Q: What does rev-vdW-DF2 give for tetragonal GeS₂ (P4₂/nmc)?
A: The C33 is 27.60 GPa, the C44 is 13.54 GPa and the Voigt-Reuss-Hill Poisson ratio ν_VRH is 0.263.

Q: What does DFT (PBEsol) give for rhombohedral VTa₂NbC₄ (vanadium tantalum niobium carbide) (R3̄m)?
A: The C33 is 571.2 GPa, the C44 is 258.5 GPa, the Voigt-Reuss-Hill Poisson ratio ν_VRH is 0.223, the longitudinal sound velocity v_l (polycrystalline) is 7.538 km/s, the polycrystalline transverse sound velocity is 4.502 km/s and the elastic Debye temperature θ_D is 678.6 K.

Task: estimate the hybrid DFT (HSE06) result for tetragonal Al₂CuIr₂NiZr₂ (P4̄m2).
Answer: C33 209.4 GPa, C44 60.91 GPa and Voigt-Reuss-Hill Poisson ratio ν_VRH 0.409

Task: estimate the DFT (PBEsol) result for tetragonal YPt₃P (yttrium platinum phosphide) (I4mm).
Answer: C33 328.5 GPa, C44 70.68 GPa, Voigt-Reuss-Hill Poisson ratio ν_VRH 0.337, longitudinal sound velocity v_l (polycrystalline) 4.548 km/s, polycrystalline transverse sound velocity 2.258 km/s and elastic Debye temperature θ_D 293.5 K

Task: estimate the DFT (PBEsol) result for rhombohedral intermetallic Au₃AgSn₃ (R3̄).
Answer: C33 103.4 GPa, C44 8.45 GPa, Voigt-Reuss-Hill Poisson ratio ν_VRH 0.424, longitudinal sound velocity v_l (polycrystalline) 2.725 km/s, polycrystalline transverse sound velocity 0.992 km/s and elastic Debye temperature θ_D 118.1 K

Task: estimate the DFT (PBEsol) result for Rh3Pt12Cu (P4/mmm).
Answer: C33 375.0 GPa, C44 114.5 GPa and Voigt-Reuss-Hill Poisson ratio ν_VRH 0.351

Q: What does DFT (PBEsol) give for hexagonal intermetallic Sc₂ZrAl₆ (P6/mmm)?
A: The C33 is 158.6 GPa, the C44 is 85.03 GPa, the Voigt-Reuss-Hill Poisson ratio ν_VRH is 0.192, the longitudinal sound velocity v_l (polycrystalline) is 7.461 km/s, the polycrystalline transverse sound velocity is 4.608 km/s and the elastic Debye temperature θ_D is 579.1 K.

Q: What does DFT (PBEsol) give for Cr3WMo2C6 (P3m1)?
A: The C33 is 869.1 GPa, the C44 is 278.6 GPa and the Voigt-Reuss-Hill Poisson ratio ν_VRH is 0.218.

Q: What does DFT (PBEsol) give for rhombohedral intermetallic SrMg₂Cu₂Sn₂ (R3̄m)?
A: The C33 is 77.08 GPa, the C44 is 29.59 GPa, the Voigt-Reuss-Hill Poisson ratio ν_VRH is 0.184, the longitudinal sound velocity v_l (polycrystalline) is 4.114 km/s, the polycrystalline transverse sound velocity is 2.560 km/s and the elastic Debye temperature θ_D is 300.2 K.

Task: estimate the DFT (PBEsol) result for rhombohedral intermetallic Ir₂Cu₃ (R3̄m).
Answer: C33 373.5 GPa, C44 84.88 GPa, Voigt-Reuss-Hill Poisson ratio ν_VRH 0.296, longitudinal sound velocity v_l (polycrystalline) 5.072 km/s, polycrystalline transverse sound velocity 2.728 km/s and elastic Debye temperature θ_D 388.5 K

Q: What does DFT (PBEsol) give for hexagonal Zr₆RuSi₂ (zirconium ruthenium silicide) (P6̄2m)?
A: The C33 is 149.8 GPa, the C44 is 69.68 GPa, the Voigt-Reuss-Hill Poisson ratio ν_VRH is 0.331, the longitudinal sound velocity v_l (polycrystalline) is 5.432 km/s, the polycrystalline transverse sound velocity is 2.733 km/s and the elastic Debye temperature θ_D is 341.3 K.

Task: estimate the DFT (PBEsol) result for rhombohedral ClCsF₆ (R3̄).
Answer: C33 29.22 GPa, C44 2.98 GPa, Voigt-Reuss-Hill Poisson ratio ν_VRH 0.290, longitudinal sound velocity v_l (polycrystalline) 2.256 km/s, polycrystalline transverse sound velocity 1.227 km/s and elastic Debye temperature θ_D 156.4 K

Q: What does vdW-DF-C09 give for tetragonal intermetallic Ca₅AuZn₄ (P4/mmm)?
A: The C33 is 57.86 GPa, the C44 is 37.72 GPa and the Voigt-Reuss-Hill Poisson ratio ν_VRH is 0.267.

Q: What does DFT (PBEsol) give for trigonal intermetallic CaAu₂AgAl₂ (P3̄m1)?
A: The C33 is 61.73 GPa, the C44 is 34.68 GPa, the Voigt-Reuss-Hill Poisson ratio ν_VRH is 0.293, the longitudinal sound velocity v_l (polycrystalline) is 3.730 km/s, the polycrystalline transverse sound velocity is 2.018 km/s and the elastic Debye temperature θ_D is 251.0 K.

Task: estimate the DFT (r2SCAN) result for rhombohedral Fr₃Ag₃Sb₂ (francium silver antimonide) (R3̄m).
Answer: C33 32.80 GPa, C44 7.50 GPa, Voigt-Reuss-Hill Poisson ratio ν_VRH 0.344, longitudinal sound velocity v_l (polycrystalline) 1.963 km/s, polycrystalline transverse sound velocity 0.957 km/s and elastic Debye temperature θ_D 94.01 K

Q: What does DFT (PBEsol) give for SrIr2Si2 (P4/nmm)?
A: The C33 is 197.3 GPa, the C44 is 66.14 GPa, the Voigt-Reuss-Hill Poisson ratio ν_VRH is 0.327, the longitudinal sound velocity v_l (polycrystalline) is 4.775 km/s, the polycrystalline transverse sound velocity is 2.421 km/s and the elastic Debye temperature θ_D is 312.3 K.

Q: What does DFT (PBEsol) give for rhombohedral CNVZr (R3̄m)?
A: The C33 is 469.2 GPa, the C44 is 143.5 GPa, the Voigt-Reuss-Hill Poisson ratio ν_VRH is 0.268, the longitudinal sound velocity v_l (polycrystalline) is 8.494 km/s, the polycrystalline transverse sound velocity is 4.779 km/s and the elastic Debye temperature θ_D is 725.4 K.

Q: What does DFT (PBEsol) give for hexagonal intermetallic PtNi₂Cu₃ (P6̄m2)?
A: The C33 is 341.3 GPa, the C44 is 52.07 GPa, the Voigt-Reuss-Hill Poisson ratio ν_VRH is 0.330, the longitudinal sound velocity v_l (polycrystalline) is 5.161 km/s, the polycrystalline transverse sound velocity is 2.598 km/s and the elastic Debye temperature θ_D is 380.1 K.

Task: estimate the DFT (PBEsol) result for hexagonal AlC₂Nb₄P (P6̄m2).
Answer: C33 319.0 GPa, C44 171.8 GPa, Voigt-Reuss-Hill Poisson ratio ν_VRH 0.236, longitudinal sound velocity v_l (polycrystalline) 7.463 km/s, polycrystalline transverse sound velocity 4.387 km/s and elastic Debye temperature θ_D 602.5 K

Task: estimate the hybrid DFT (HSE06) result for NaLi3B4C4 (P-6m2).
Answer: C33 214.0 GPa, C44 35.10 GPa, maximum phonon frequency at Γ (simulation cell) 1189 cm⁻¹, mixing enthalpy with respect to P6̄m2 NaBC and P6̄m2 LiBC 32.47 meV atom⁻¹ and Voigt-Reuss-Hill Poisson ratio ν_VRH 0.206

Q: What does DFT (PBEsol) give for tetragonal intermetallic YNb₂Ru₃ (P4/mmm)?
A: The C33 is 195.8 GPa, the C44 is 56.76 GPa, the Voigt-Reuss-Hill Poisson ratio ν_VRH is 0.338, the longitudinal sound velocity v_l (polycrystalline) is 5.093 km/s, the polycrystalline transverse sound velocity is 2.520 km/s and the elastic Debye temperature θ_D is 329.2 K.

Task: estimate the DFT (r2SCAN) result for Ca2Pt3Cu (R-3m).
Answer: C33 210.9 GPa, C44 41.58 GPa, Voigt-Reuss-Hill Poisson ratio ν_VRH 0.314, longitudinal sound velocity v_l (polycrystalline) 4.249 km/s, polycrystalline transverse sound velocity 2.212 km/s and elastic Debye temperature θ_D 281.0 K

Q: What does DFT (PBEsol) give for tetragonal ordered W₀.₅Mo₀.₅Pd₂ (P4/mmm)?
A: The C33 is 350.5 GPa, the C44 is 126.9 GPa, the Voigt-Reuss-Hill Poisson ratio ν_VRH is 0.307, the longitudinal sound velocity v_l (polycrystalline) is 5.335 km/s, the polycrystalline transverse sound velocity is 2.815 km/s and the elastic Debye temperature θ_D is 382.6 K.

Task: estimate the DFT (PBEsol) result for Ba2Ta15O32 (R-3).
Answer: C33 189.8 GPa, C44 72.35 GPa, Voigt-Reuss-Hill Poisson ratio ν_VRH 0.275, longitudinal sound velocity v_l (polycrystalline) 4.968 km/s, polycrystalline transverse sound velocity 2.770 km/s and elastic Debye temperature θ_D 394.5 K